DFT results

When Cu16Zn7BeGe8S32 in P-42m is calculated with r2SCANh, the calculated band gap with spin-orbit coupling is 1.52 eV, the density is 4.37 g/cm³ and the energy above competing phases is 6 meV/atom. When Sr3Cu8Sn4 in P63mc is calculated with PBEsol, the formation energy is -0.3 eV/atom. When the Ti3Sn7O20 (100) surface in Cmmm is calculated with r2SCAN, the surface energy is 1.1 J/m2. When a substitutional N impurity at the O site in MgZn4O5 in P3m1 is calculated with the study of a defect (r2SCAN, against HSE06's band edges), the defect's formation energy in mid-gap, under the growth that favours it is 2.38 eV. When B at an interstitial site in Co14Al in P42/mnm is calculated with r2SCAN, the binding energy of one added B atom is -0.45 eV, the volume that one added B atom takes up is 6.4 Å³ and the change of the cell's net moment with one B atom added is -1.59 μB. We ran r2SCAN on SrLaAl3O7 in Cmm2 and found that its electronic permittivity by r2SCAN is 3.10. When BaS3 in P-421m is calculated with the study of doping limits (r2SCAN, against HSE06's band edges), the n-type doping limit below the conduction-band bottom is 0.803 eV and the p-type doping limit above the valence-band top is -0.35 eV. When Cu at an interstitial site in YTa2N4 in Cmcm is calculated with r2SCAN, the binding energy of one added Cu atom is -2.48 eV, the volume that one added Cu atom takes up is 9.1 Å³ and the change of the cell's net moment with one Cu atom added is 0.00 μB. We ran r2SCAN+rVV10 on NaLiSe in Pnma and found that its net magnetic moment is 0.0 μB/atom. When ZrWSi in Pnma is calculated with r2SCAN, the phonon-limited resistivity at 300 K along the best direction in r2SCAN is 24.34 μΩ cm, the ratio of the highest to the lowest resistivity by direction in r2SCAN is 1.65, the phonon-limited resistivity at 77 K by Ziman's formula in r2SCAN is 3.89 μΩ cm, the rise of the phonon-limited resistivity with temperature at 300 K in r2SCAN is 0.380 % per K, the Drude lifetime of the electrons at 300 K in r2SCAN is 14.8 fs and the plasma energy in r2SCAN is 3.27 eV. When the Cd4BeSe5 (210) surface in I-4 is calculated with r2SCAN+rVV10, the ionization energy is 6.0 eV. We ran r2SCAN+rVV10 on Ga2Se5 in C2/m and found that its shear modulus is 14 GPa and its Young's modulus is 35 GPa. When Ta4Al3 in P6/mmm is calculated with r2SCAN, the formation energy is -0.3 eV/atom. When Cu2SnSeS2 in Cc is calculated with r2SCAN+rVV10, the density is 5.20 g/cm³, the energy above competing phases is 20 meV/atom and the cohesive energy is 3.83 eV/atom. We ran r2SCAN+U on the LuCuO3 (301) surface in Pnma (remark: may be polar) and found that its surface energy is 1.4 J/m2. We ran the study of adsorption in HSE06+D4 (starting from r2SCAN's structures) on the Zr4Pt2N (111) surface in Fd-3m and found that its adsorption energy of H by HSE06+D4 is -1.22 eV. When Al5As3Se3 in Cm is calculated with G0W0@r2SCAN (with r2SCAN's spin-orbit coupling added), the calculated least direct gap by G0W0 with spin-orbit coupling is 2.66 eV and the calculated excess of the least direct gap over the band gap by G0W0 with spin-orbit coupling is 0.00 eV. We ran r2SCAN on MgIr2O6 in P-31m (remark: the magnetic order is undecided) and found that its largest atomic moment is 0.70 μB and its magnetisation is 0.00 T. When SrLaFeO4 in I4mm is calculated with HSE06, the formation energy is -2.8 eV/atom. We ran r2SCAN+rVV10 on CaNb2O6 in Pbcn and found that its bulk modulus is 113 GPa. We ran r2SCAN on Cd2Mn3O8 in C2/m and found that its energy of a vacancy of O in a face is 2.55 eV. When Ag2Zn(SCN)4 in C2/c is calculated with r2SCAN+rVV10, the elongation of the equilibrium shape is 1.223, the flatness of the equilibrium shape is 1.51, the share of the equilibrium shape on its main form of face is 46 %, the mean surface energy of the equilibrium shape is 0.26 J/m² and the formation energy of a 5 nm particle is 0.145 eV per atom. When Ti3SiN in Cmcm is calculated with r2SCAN+rVV10, the volume is 13 Å³/atom. When Lu2O2S in P-3m1 is calculated with r2SCAN+D4, the net magnetic moment is 0.0 μB/atom.